Calculated properties

crystal	symmetry	method	formation energy per atom [eV atom⁻¹]
BaTiCO	#156	PBEsol	-1.1
ordered Mg₀.₅Zn₀.₅La₃	#123	PET-OMAD-S (machine-learned potential)	-0.2
strontium copper tellurate	#225	MACE-MPA-0 (machine-learned potential)	-1.9
TaMnCoAl	F-43m	PBE	-0.4